Computed values

Q: What does PBEsol+D3(BJ) give for Ca2SnS2O2 (space group Pbam) (remark: doubtful: it includes the strain energy of another functional's geometry)?
A: The formation energy is -1.95 eV/atom.

Q: What does PET-OMAD-S (machine-learned potential) give for the (100) CaPSe₃ surface (space group P2₁/c) (11.3 Å film)?
A: The surface energy is 0.23 J/m2.

Task: estimate the r2SCAN+rVV10 result for the (110) Heusler MnRu₂Sn surface (8.7 Å film) (remark: not the ground state).
Answer: work function 4.58 eV

Q: What does r2SCAN give for neutral Hᵢ in Br₄Cl₂Cs₂Ru (space group I4/mmm) (36-atom cell, from the pure elements) (remark: doubtful: it includes the strain energy of another functional's geometry)?
A: The formation energy is 0.32 eV.